r²SCAN gives O at the Cu Σ11 (113) symmetric tilt GB with [1-10] tilt axis (fcc) (one solute atom per 0.85 nm²) (remark: this method missed its lab check) a solute trapping energy at the most stable trap site relative to an interstitial site in bulk Cu, negative if trapped of -0.69 eV.